Compound & Symmetry & System & Functional & Calculated band-gap energy [eV] & measured \\
\hline
SrIr2 & Fd-3m & -3% biaxial strain in the (001) plane & rVV10 & 0.0 & unstrained SrIr2 (Laves, Fd-3m): band gap 0 eV (a metal, no gap) \\